Computed values

At the DFT-PBEsol level, cubic Laves phase HfZn2 shows a total EPC strength λ of 0.772 and a 300 K electron mean free path of 1.850 nm.